DFT results

Crystal & Case & Theory & Density of states within about 0.2 eV of the Fermi energy [states/eV per atom] & Average electron speed at the Fermi level [10⁵ m/s] & Mean biaxial stress (tension positive) [GPa] \\
\hline
2H-metallic silver & -3.6% biaxial strain in the (0001) plane & GGA-PBE & 0.281 & 13.72 & -7.802 \\